compound & case & theory & remark & adsorption energy of the intact molecule, negative when bound [eV] \\
\hline
model native oxide of Mo: a-MoO$_3$, 4.1 OH nm⁻² & HfCl4 adsorbed on a full inhibitor layer of (dimethylamino)trimethylsilane (bound by SiMe3(NMe2) + H* → SiC3H9* + C2H7N; 2.7 per nm²), 1.46 nm² of surface per supercell & r2SCAN+rVV10 & not checked against measurements; one patch of a glass that a learned potential made & -1.00 \\
amorphous HfO2 with 6.7 OH per nm² & H2O adsorbed on a full inhibitor layer of ethanethiol (bound by EtSH + OH* → C2H5S* + H2O; 3.3 per nm²), 1.19 nm² cell & optB88-vdW//r2SCAN+rVV10 & r2SCAN+rVV10 missed its lab check on layers' densities and losses; one patch of a glass that a learned potential made; the reference surface relaxed to a lower form & -0.67 \\
bare W(110) surface & ZrCl4 adsorbed on a full inhibitor layer of (dimethylamino)trimethylsilane (bound by SiMe3(NMe2) → SiC5H14N* + ½ H2; 2.0 per nm²), less one molecule per cell,, 1.48 nm² of surface per supercell & rev-vdW-DF2//r2SCAN+rVV10 & not checked against measurements & -3.55 \\
amorphous Si$_3$N$_4$ surface with 4.3 NH$_2$ nm⁻² and 4.3 NH nm⁻² & tetrakis(dimethylamido)hafnium adsorbed on a full inhibitor layer of butyltrihydroxysilane (bound by Si(nBu)(OH)3 + NH2* → SiC4H11O3* + NH3; 3.4 per nm²), 1.16 nm² of surface per supercell & ωB97M-V//r2SCAN+rVV10 & not checked against measurements; one patch of a glass that a learned potential made; the slab has a lower form & -0.93 \\
amorphous SiO$_2$ with 4.1×10¹⁴ OH/cm² & SiCl4 adsorbed, 1.45 nm² of surface per supercell & r2SCAN+rVV10 & not checked against measurements; one patch of a glass that a learned potential made; the reference surface relaxed to a lower form; the slab has a lower form & -0.59 \\
bare Cu(111) surface & hexamethyldisilazane adsorbed, 0.88 nm² of surface per supercell & rev-vdW-DF2//r2SCAN+rVV10 & this method missed its lab check on desorption; crowded by its periodic images & -0.64 \\
bare Mo(110) surface & H2 adsorbed on a full inhibitor layer of hexanethiol (bound by HexSH → C6H13* + S* + ½ H2; 2.6 per nm²), 1.54 nm² of surface per supercell & optB88-vdW//r2SCAN+rVV10 & r2SCAN+rVV10 missed its lab check on layers' densities and losses & -0.12 \\
amorphous Al$_2$O$_3$ with 7.2×10¹⁴ OH/cm² & pivalic acid adsorbed, 1.11 nm² of surface per supercell & ωB97M-V//r2SCAN+rVV10 & not checked against measurements; includes a surface proton's move; one patch of a glass that a learned potential made; the slab has a lower form & -1.54 \\
Co(0001) with 1 ML of H in fcc hollow sites & (dimethylamino)trimethylsilane adsorbed, 0.84 nm² of surface per supercell & optB88-vdW//r2SCAN+rVV10 & not checked against measurements & -0.77 \\
amorphous TiO$_2$ with 4.1×10¹⁴ OH/cm² & MoCl5 adsorbed on a full inhibitor layer of 3-hexyne (bound by hexyne + H* → C6H11*; 2.7 per nm²), 1.46 nm² of surface per supercell & rev-vdW-DF2//r2SCAN+rVV10 & not checked against measurements; one patch of a glass that a learned potential made & -0.66 \\
bare Ru(0001) surface & (cyclopentadienyl)tris(dimethylamido)hafnium adsorbed on a full inhibitor layer of aniline (bound by aniline → C6H6N* + ½ H2; 1.9 per nm²), less one molecule per cell,, 1.57 nm² of surface per supercell & rev-vdW-DF2//r2SCAN+rVV10 & not checked against measurements & -1.83 \\
amorphous Ta$_2$O$_5$ at a coverage of 4.7 OH/nm² after conversion of one O-H* site to O-Ru(EtCp)* by Ru(EtCp)₂ with release of EtCpH & H2 adsorbed, 1.27 nm² of surface per supercell & ωB97M-V//r2SCAN+rVV10 & not checked against measurements; one patch of a glass that a learned potential made; the adsorbed molecule has a nearly broken bond; the slab has a lower form & -0.55 \\
Cu$_2$O(100) surface bearing 5.6 bridging OH groups per nm², representing the native oxide of copper & bis(acetylacetonato)dicarbonylruthenium adsorbed, 1.43 nm² of surface per supercell & r2SCAN+rVV10 & not checked against measurements & -1.13 \\